DFT results

With r2SCAN, we obtain for Hf$_{4}$Ti$_{3}$N$_{7}$ (#166) (uniaxially strained by +3% along [0001]) a ⟨ε$_{⊥}$⟩ of -0.819 %.

With RPBE, we obtain for TiO$_{2}$ (titania) (#137) a calculated bandgap energy of 2.68 eV. As measured, TiO2 (phase not stated) has a band gap of 3.1 eV (298 K).

With LDA, we obtain for CoPtPdMn (#47) a magnetic moment of 0.00 Bohr magnetons per atom.

With PBEsol, we obtain for Al$_{2}$NiAg (#160) (at the lattice parameters of Co$_{2}$NiAg) a DOS near E$_{F}$ (about ±0.2 eV) of 0.386 states/eV per atom, a mean Fermi speed of 6.052 10⁵ m/s, an isotropically averaged Drude plasma energy of 6.545 eV, an in-plane Drude plasma frequency of 6.327 eV, an unscreened plasma frequency along c of 6.961 eV and a directionally averaged resistivity–mean free path product of 8.984 10⁻¹⁶ Ω m².

Calculations on FeZnO$_{2}$ (#187) (at the lattice parameters of MnZnO$_{2}$) with PBEsol yield a magnetic moment of 1.01 Bohr magnetons per atom.

With r2SCAN, we obtain for W2SSe3 (P3m1) (remark: doubtful: it includes the strain energy of another functional's geometry) a heat of formation of -0.68 eV per atom.

Calculations on CaCdGeP$_{2}$ (#186) (uniaxially strained by +2% along [11$\bar{2}$0]) with SevenNet-l3i5 (machine-learned potential) yield an E$_{strain}$ of 1.287 meV per atom and a uniaxial stress (tension positive) of 0.883 GPa.

With PBE, we obtain for Ge3N4 (I-43d) a mean clamped-ion dielectric constant of 5.624.